Calculated properties

rSCAN run on monoclinic PdPt3Si4 in Cm finished: density of states within about 0.4 eV of the Fermi energy = 0.236 states/eV per atom